Calculated properties

| Formula | Space group | System | Theory | Remark | Result |
|---|---|---|---|---|---|
| body-centered cubic Ba (211) | - | terminated by half a plane of Ba over Ba | DFT-r2SCAN | - | surface energy γ 0.39 J/m² |
| orthorhombic Hf₂Al₂Ca₂O₉ | Pbcn | Li at the Ca position | DFT-HSE06 | further charges may be stable | (0/-) defect level above the top of the valence band 0.93 eV; (0/-) defect level below the bottom of the conduction band 5.91 eV |
| KSnPS4 | P21/c | In on Sn's site | r²SCAN with HSE06 band edges | - | (+/-) defect level above the top of the valence band 1.25 eV; (+/-) defect level below the bottom of the conduction band 1.31 eV |
| orthorhombic HfO₂ | Pca2₁ | Mg–Zr complex (Mg_Hf–Zr_Hf) | DFT-HSE06 | the host may rearrange around Mg_Hf–Zr_Hf(+1); the host may rearrange around Mg_Hf(+1) | complex binding energy (positive if bound) for Mg_Hf⁺ + Zr_Hf⁰ → (Mg_Hf-Zr_Hf)⁺ 0.48 eV |
| GaN | - | Ca–P complex (Ca_Ga–P_N) | DFT-r2SCAN | Ca_Ga–P_N can rearrange into a lower defect | complex binding energy (positive if bound) for Ca_Ga⁰ + P_N⁺ → (Ca_Ga-P_N)⁺ 0.38 eV; complex binding energy (positive if bound) for Ca_Ga⁰ + P_N⁰ → (Ca_Ga-P_N)⁰ 0.00 eV; complex binding energy (positive if bound) for Ca_Ga⁻ + P_N⁰ → (Ca_Ga-P_N)⁻ -0.50 eV |
| monoclinic Mo₄Y₂O₁₅ | P2₁/c | native Mo interstitial | r²SCAN with HSE06 band edges | - | emission linewidth at 300 K for electron capture by the +4 charge state 0.57 eV |
| W3Al | Pm-3n | (211) surface, ending in W over WAl | DFT-r2SCAN | - | surface energy γ 3.17 J/m² |
| monoclinic MgP₄ (001) | P2₁/c | terminated by half a plane of Mg over P, from the bulk band edges | DFT-HSE06 | - | CBM depth below vacuum 3.75 eV |